formula; symmetry; case; functional; result
Ba₂SrC₆F₅; P6̄m2; -; r²SCAN; "width of the clear window above the lowest plasmon 1.43 eV; width of the hyperbolic range of photon energy 1.88 eV; chroma C* 75; lightness L* 60; redness a* 34; yellowness b* 67"
C15 TaV₂; -; (211) surface; r²SCAN+rVV10; work function 4.1 eV
Ni₂Zr₃S₆; P31m; -; HSE; calculated band gap 0.7 eV
IrSb; P63/mmc; -; r²SCAN, from the Fermi surface; mean plasma frequency 6.65 eV